Computed values

PBEsol gives a (001) slab of orthorhombic Ti<sub>2</sub>ZrN<sub>3</sub> (space group Immm, #71) (9.2 Å film) a work function of 3.42 eV.